ferroelectric orthorhombic (Pca2_1) ZrO2 with 1.56% uncompensated oxygen vacancies (per O site), epitaxial (001) film, in-plane biaxial strain of -2%, Zr32O63 supercell / r2SCAN+rVV10 (remark: not checked against measurements) / unit-cell edge length a 5.165 Å / b-axis lattice constant 4.960 Å / c-axis lattice constant 5.145 Å